Computed values

NaBaAgSiO4 [P213] was studied in HSE06 hybrid DFT, where its calculated least direct gap equals 3.62 eV and its calculated band gap with spin-orbit coupling equals 3.56 eV.